First-principles data

At the harmonic transition-state theory on RPBE//rev-vdW-DF2 level, the reaction CH3* → CH2* + H* on Si-terminated NiSi2(111) precovered with 3.5 CH3 per nm² (surface cell area 1.15 nm²) shows a base-10 logarithm of the forward reaction rate constant in s⁻¹ at 200 °C of -5.7, a base-10 logarithm of the forward reaction rate constant in s⁻¹ at 300 °C of -2.5, a base-10 logarithm of the forward reaction rate constant in s⁻¹ at 400 °C of -0.3 and a log₁₀(k_−1/s⁻¹), reverse step, per site with θ = 1 for each reacting adsorbate, T = 300 °C of 5.8.

At the r2SCAN+rVV10 level, the band of the skeletal bend at Si bonded to four O (mixed with the skeletal bend at O bonded to C and Si; the lower in wavenumber of 2 such; 5 modes per cell) at the reacting site after the step O-H* + Si(OEt)4 → O-Si(OEt)3* + EtOH on amorphous InGaZnO4 with 6.9 OH/nm² (cell area 1.2 nm²) (remark: such values missed their lab check in r2SCAN+rVV10; one small patch, and a learned potential made the glass; the product may have lower forms; less sure, as it couples to atoms that were held) shows a harmonic band position averaged over modes with intensities as weights of 392 1/cm and a harmonic freq. (deuterated, H → D) of 365 1/cm.

At the r2SCAN-D4//ωB97X-D3(BJ) level, the gas-phase dissociative ionization e⁻ + YCl2(NMe2) → YCl2 + NMe2⁺ (rearranged) + 2 e⁻ (remark: not checked against measurements) shows a thermodynamic threshold (T = 0 K) of 9.60 eV.

At the r2SCAN with HSE06 band edges level, Au on Al's site in GaAl7N8 (Cm) (an ordered alloy, on the 2a site with 4 N neighbours at a mean 1.90 Å) (remark: such peaks were too low in GaN) shows a peak emission energy Eem for hole capture at charge -2 (if radiative) of 2.36 eV.

According to HSE, O vacancy with added F near the amorphous La2O3/amorphous SiO2 interface (depth in a-La2O3 = 6.1 Å, relative to interface 1) (remark: one site in one model; a nearby site is lower; a lower state of another sort isn't counted; a lower structure may be missing; not checked against measurements) has a binding energy of F relative to a free F atom (positive if bound), Fermi level at the VBM of amorphous La2O3 of 6.43 eV.

At the r2SCAN+rVV10 level, an O atom (bonded to C) of intact adsorbed CO on bare monoclinic ZrO2(-111) (coverage 0.75 per nm²) shows a d_O-C of 1.12 Å and a height above the topmost non-hydrogen atom of the adsorbate-free surface of 2.4 Å.

According to ωB97M-V/SMD//B3LYP-D4, the intermediate in the aqueous cleavage of the Si-O bond of Si(CH3)(OH)2-OSiH3 (a cluster model of a low-k organosilicate) by acetic acid (3 further explicit waters, etchant at 1 mol/L, associative path; at this point: adduct) has a Si-O WBO (bond to leaving group) of 0.35, an IAO net charge q(Si) of the central atom of 1.78 e and a q_IAO(leaving O) of -0.85 e.

According to r2SCAN+rVV10, the ligand transfer F* + Ga(NMe2)3 → NMe2* + GaF(NMe2)2, which hands NMe2 to a top Al atom (originally bonded to 2 O and 2 F) on fluorinated α-Al2O3(0001), θ(F) = 10.2 nm⁻² (1.37 nm² surface cell) (remark: the starting site has a lower form) has a ZPE correction to the adsorption energy before reaction of 0.04 eV and a ΔE_ZPE for the reaction, from isolated reactants to isolated products of 0.00 eV.

At the r2SCAN+rVV10 with HSE06 band edges level, a zinc interstitial (Zn_i) in Ge4SSe3 (P-1) (atomically ordered alloy, each species in equilibrium with its pure elemental phase) (remark: a lower state may be missing; not checked against measurements) shows a formation energy (EF = Eg/2) of 0.88 eV and a q minimizing the formation energy E_f(q) at EF = Eg/2 above the VBM of 0.00 e.

According to rev-vdW-DF2, bond scission in adsorbed SiBr2Cl yielding SiBrCl* + Br* on the Si/Ti-terminated (131) plane of the C54 polymorph of TiSi2 (Miller indices for a < b < c) (remark: not checked against measurements) has a reaction energy with each species adsorbed separately of -1.16 eV.

According to G0W0@ωB97X-D3(BJ)//ωB97X-D3(BJ), gaseous YF3 (name: yttrium trifluoride) (remark: not checked against measurements) has an electron binding energy of occupied level 7, numbered downward from the highest with degenerate levels taken together of 36.5 eV.

According to rev-vdW-DF2, the reaction Al(CH3)2Cl* → Al(CH3)Cl* + CH3* on Al-terminated γ-TiAl(110) precovered with 8.8 Cl per nm² (surface cell area 1.37 nm²) (remark: this method missed its lab check on clean surfaces' barriers; the surface itself rearranges; the layer rearranges into a lower form than its reference; an adsorbed state may be short-lived; the layer has a lower arrangement that the search missed; the barrier may be far too high, as the path may not begin at the reactant's lowest pose; the saddle has no imaginary mode on a rigid slab; counts from the reactant's rearranged layer; the top may be too high, as its layer is in a higher form than the reactant's; the search may have missed a lower arrangement of the layer; may include a further rebuilding of the surface; the layer is metastable; the saddle is mainly another motion than the bond's breaking) has a reaction barrier measured from the adsorbed reactant of 1.71 eV.